{"formula": "Rb2Na2Pb4SbAs3", "sg": "Cm", "xc": "PBEsol", "bulk modulus K [GPa]": 23}
{"formula": "Cu3TaSSe3", "sg": "R3m", "xc": "PET-OMat-S+D3(BJ) (machine-learned potential)", "bulk modulus K [GPa]": 43}
{"formula": "Pt10CdSbSi2", "sg": "I4/mmm", "xc": "PET-OMat-S (machine-learned potential)", "bulk modulus K [GPa]": 188}
{"formula": "Li2PbMnCl6", "sg": "R-3", "xc": "PBEsol", "bulk modulus K [GPa]": 29}